Computed values

DFT (r2SCAN) gives AlGa4Mg [P6/mmm] a computed band gap of 0.00 eV.

hybrid DFT (HSE06) predicts that Co2SrRbBr8 [P-1] has a computed band gap of 0.97 eV.

hybrid DFT (HSE06) predicts that SrBiCoRuO6 [Pc] has a computed band gap of 1.89 eV.

hybrid DFT (HSE06) predicts that Sn2PuRbF8 [P2/m] has a computed band gap of 3.62 eV.

r²SCAN+U+rVV10 predicts that NaLi2TiBr6 [P1] has a computed band gap of 1.65 eV.

DFT (r2SCAN) predicts that In4Pd10Mn5Sb [R-3m] has a computed band gap of 0.00 eV.

hybrid DFT (HSE06) predicts that Nb3Mg2Bi3O14 [R-3m] has a computed band gap of 3.44 eV.

hybrid DFT (HSE06) gives RuCdSr2O6 [C2/m] a computed band gap of 0.56 eV.

DFT (r2SCAN) gives RhSr4Sb [C2/c] a computed band gap of 0.00 eV.

hybrid DFT (HSE06) gives NaKTeF6 [P312] a computed band gap of 5.23 eV.

hybrid DFT (HSE06) predicts that CrOF3 [P41] has a computed band gap of 3.94 eV.

hybrid DFT (HSE06) gives K4CeAc3O8 [R-3m] a computed band gap of 2.67 eV.

hybrid DFT (HSE06) gives zinc-blende CdSe [F-43m] a computed band gap of 1.52 eV. Measurements on CdSe (F-43m) find a band gap of 1.7 eV (sphalerite, 300 K, direct).

hybrid DFT (HSE06) gives GaMnO3 [Cmcm] a computed band gap of 3.02 eV.

hybrid DFT (HSE06) predicts that La2H4Se [R-3m] has a computed band gap of 2.87 eV.

r²SCAN+U predicts that CaMg14TiO16 [Pmmm] has a computed band gap of 1.09 eV.